HSE06@PBE predicts that K2TaNbO6 [P4mm] (-1% biaxial strain in the (001) plane) has a calculated smallest direct gap of 4.377 eV.

PBE+D3(BJ) gives PtHfS₄ [P2/m] (ε_biax = -0.8% in the (001) plane) an a of 5.590 Å, a b lattice parameter of 3.567 Å, a lattice constant c of 5.904 Å, a density ρ of 7.084 g/cc, an avg. NN distance r_NN of 2.442 Å and a distance from sulfur to the closest atom in its first coordination shell of 2.413 Å.

PET-OMat-S (machine-learned potential) gives InYBN₃ [I4mm] (remark: without LO-TO splitting) a maximum zone-center phonon frequency (no LO-TO splitting) of 1107 1/cm.

EAM (force field) predicts that Al₃Ag₂Co [P3m1] (uniaxial [11̄00] strain of -3%) (remark: doubtful: it relaxed to a cell whose proportions differ from the given one's by over 8%) has a strain energy per atom of 5.459 meV per atom and a σ_uniaxial (tensile > 0) of -3.642 GPa.